First-principles data

Compound; Space group; System; Method; Remark; Result
monoclinic Co5NiAl6; P2/m; Fe substitutional on Al (Fe_Al) (site 3 of 3), 1 out of 18; r²SCAN; doubtful; "electronic density of states near the Fermi level (within about 0.4 eV) 0.338 states/eV per atom; DOS spin polarization near EF 27.10 %; total magnetic moment per cell 8.845 Bohr magnetons; maximum site-projected spin moment 3.058 Bohr magnetons"
tetragonal BaNi4Au8; I4/mmm; neutral Ni antisite on the Au site (Ni_Au) (14-fold site), 26-atom host supercell; GGA-PBEsol; doubtful: it relaxed to a cell whose proportions differ from the given one's by over 8%; electronic density of states near the Fermi level (within about 0.4 eV) 0.936 states/eV per atom
trigonal Ta3Cr8Ga; P3m1; Fe substitutional on Cr (Fe_Cr) (site 2 of 4), 1 out of 24; r²SCAN-L; -; electronic density of states near the Fermi level (within about 0.4 eV) 0.827 states/eV per atom
tetragonal RhCu2In; I-4m2; -; GGA-PBEsol; -; electronic density of states near the Fermi level (within about 0.4 eV) 0.387 states/eV per atom